First-principles data

Task: estimate the r2SCAN+rVV10 result for an I atom (bonded to Ti) of intact adsorbed TiI4 on Ir(111), with a quarter layer of O in fcc hollows (2×2) (coverage 0.98 per nm²) (remark: at best metastable, as a reacted form is lower; a bond of the surface opens).
Answer: bond length I-Ti 2.67 Å and height above the adsorbate-free surface's top heavy atom 3.8 Å